First-principles data

surface reaction C$_{6}$H$_{6}$(ads) → cyclo[CCHCHCHCHCH](ads) + H(ads) on Rh(100) by rev-vdW-DF2 -> d(C–H) at the transition state for the bond being cleaved 1.70 Å, abs(ν$_{imag}$) at the TS, rigid slab 777 1/cm, net Bader charge of the adsorbate at the transition state -0.23 e, ΔE$_{ZPE}$‡ for the forward reaction -0.19 eV
reaction Si3H8* → SiH3SiH2* + SiH3* on Ni-terminated δ-Ni2Si(100) (axes b < a < c) precovered with 5.7 Cl per nm², 1.05 nm² cell by rev-vdW-DF2 (remark: this method missed its lab check on clean surfaces' barriers; the layer rearranges into a higher form than its reference, and a lower one may exist; an adsorbate has partly split; only an estimate, as no saddle converged) -> reverse reaction barrier with respect to separately adsorbed products 2.35 eV
aluminum nitride, pair made of a Zr-for-Al substitution and a Be-for-Al substitution ($\mathrm{Zr_{Al}}$–$\mathrm{Be_{Al}}$), charge +1, spin 1/2, about C1 symmetry by r2SCAN on HSE06 geometries -> combined contribution of all aluminum atoms to the net spin magnetisation 0.00 electrons, combined contribution of all beryllium atoms to the net spin magnetisation 0.00 electrons, combined contribution of all nitrogen atoms to the net spin magnetisation 0.99 electrons, combined contribution of all zirconium atoms to the net spin magnetisation 0.00 electrons
vapor-phase ligand metathesis of Nb(CH$_{3}$)$_{3}$Cl$_{2}$ with Zn(C$_{2}$H$_{5}$)$_{2}$ giving Nb(C$_{2}$H$_{5}$)(CH$_{3}$)$_{2}$Cl$_{2}$ and Zn(C$_{2}$H$_{5}$)(CH$_{3}$) by transition-state theory with Eckart tunneling on PBE0-D3(BJ)//ωB97X-D3(BJ) (remark: not checked against measurements; a lower saddle may exist) -> log10 of the high-pressure-limit rate constant (cm³ molecule⁻¹ s⁻¹) at 100 °C -20.2, log10 of the high-pressure-limit rate constant (cm³ molecule⁻¹ s⁻¹) at 200 °C -19.4, log10 of the high-pressure-limit rate constant (cm³ molecule⁻¹ s⁻¹) at 300 °C -18.8, log10 of the high-pressure-limit rate constant (cm³ molecule⁻¹ s⁻¹) at 400 °C -18.4
C on Si's site near the interface of SiO2 on the polar faces of 4H-SiC, 2.1 Å into the amorphous SiO2 from interface 1, the Si face, (0001), of 4H-SiC against SiO2, at a site bonded to 4 O, Fermi level at the VBM of 4H-SiC, against graphite and Si by r2SCAN (remark: one site in one model; not checked against measurements) -> formation energy of the defect with charge q = +1 8.29 eV
α-Al2O3 in R-3c, Ga on Al's site next to a vacancy of O, net spin 1 μB at charge -1 and 0 μB at charge -2 by HISS -> mass-weighted atomic displacement between the relaxed -1 and -2 charge states 3.49 amu^½ Å, largest atom displacement on changing charge state, -1/-2 0.36 Å
transition state of the gas-phase oxidative addition Ir(acac)(CO)2 + PH3 → IrH(acac)(PH2)(CO)2, singlet path; acac: acetylacetonate by ωB97X-D3(BJ) -> imaginary frequency magnitude 250 1/cm, Hirshfeld partial charge summed over the first reactant's atoms -0.01 e
ferroelectric o-phase (Pca21) Hf$_{0.5}$Zr$_{0.5}$O$_{2}$ (001) layer between two grounded Ti (0001) contacts, 8 cation planes thick, ordered alloy, hcp Ti strained to fit the film, abrupt single-domain model, polarization counted from cubic fluorite, polarized from bottom to top, with one O moved from the film's outermost layer into the electrode at the bottom interface, one per 79 Å², neutral cell by spin-polarized r2SCAN+rVV10 on geometries relaxed without spin (remark: the same calculation in r2SCAN+rVV10 missed its lab check; the film became distorted at an interface) -> energy cost of moving the O atom from the film into the electrode 0.21 eV
HfO2 in Pca21, C on O's site next to interstitial H, charge +3, at a 3-fold site of O, C1 symmetry, atom: the defect's C, with 1 H, 2 O and 3 Hf as neighbours by r2SCAN -> highest single-atom vibrational wavenumber with all other atoms frozen 1023 1/cm, second-highest vibrational wavenumber from the single-atom partial Hessian (all other atoms frozen) 832 1/cm, single-atom vibrational frequency in the softest direction with all other atoms frozen 741 1/cm
amorphous multicomponent oxide with In, Ga and Zn cations in a mole ratio of 3:2:1, O atom (neighbours In at 2.06 Å (which has 5 O), In at 2.09 Å (5 O), In at 2.10 Å (6 O); 2.58 Å from the defect) at an O vacancy holding one H (charge -1; as H on metal; the missing O was bonded to 3 In; nearest metals In at 1.9 Å, In at 2.0 Å, In at 2.4 Å, In at 3.0 Å and Ga at 3.5 Å) by HSE06 on r2SCAN geometries (remark: such values missed their lab check; a learned potential made the glass; metals trap two of the electrons, and in HSE06 such forms are almost never as stable as charge +1; the sign means little, as η is near 1) -> ¹⁷O C_Q -3.81 MHz, quadrupole asymmetry parameter η 0.91
clean Ir(111), band of the symmetric C-H stretch of CH3 bonded to N (5 modes per cell) at the reacting site after the step Ti(NMe2)4 → Ti(NMe2)3* + NMe2*, 1.0 nm² cell by rev-vdW-DF2 (remark: the product may have lower forms) -> average length of the stretching bonds 1.111 Å
the reactant complex of the gas-phase protolysis Hf(CH3O)2(NH2)2 + NH3 → Hf(CH3O)(NH2)3 + CH3OH, singlet by ωB97X-D3(BJ) -> d(Hf–O) for the bond broken by the reaction 1.99 Å, Hf–O Mayer BO (bond cleaved in the reaction) 0.92, d(H–N) for the bond broken by the reaction 1.01 Å, H–N Mayer BO (bond cleaved in the reaction) 0.98, Hf–N separation for the bond created by the reaction 2.43 Å, MBO of the Hf–N bond that forms in the reaction 0.28